single Mo atom on free-standing pristine h-BN monolayer, at the transition state for passing through by r2SCAN+rVV10 => structural deformation energy of the sheet 11.97 eV
gas-phase electron-impact dissociative ionization WO2Cl + e⁻ → O⁺ + WOCl + 2e⁻ by ωB97M-V//ωB97X-D3(BJ) (remark: not checked against measurements) => minimum energy thermochemically required for the reaction at 0 K 20.77 eV
Ga on Se's site in free-standing monolayer GaSe by dielectric-dependent range-separated hybrid r2SCAN (remark: such values missed their lab check) => (1+/0) defect level above the top of the valence band 1.01 eV, (1+/0) defect level below the bottom of the conduction band 2.72 eV, ε(+1/0) vs. vacuum -5.78 eV, (0/1−) defect level above the top of the valence band 1.92 eV, (0/1−) defect level below the bottom of the conduction band 1.82 eV, ε(0/-1) vs. vacuum -4.87 eV
an O vacancy near the interface of amorphous Al2O3 on amorphous SiO2, 1.2 Å into the amorphous Al2O3 from interface 1, at a site bonded to 3 Al by HSE (remark: one site in one model; a metastable level; a nearby site is lower; a lower state of another sort isn't counted; includes a wider rearrangement of the stack; a lower structure may be missing; this method missed its lab check) => thermodynamic transition level ε(+2/+1) relative to the valence band maximum of amorphous Al2O3 3.81 eV, thermodynamic transition level (+2/+1), energy below the conduction band minimum of amorphous Al2O3 1.63 eV, thermodynamic transition level ε(+2/+1) relative to the valence band maximum of amorphous SiO2 4.33 eV, thermodynamic transition level (+2/+1), energy below the conduction band minimum of amorphous SiO2 3.14 eV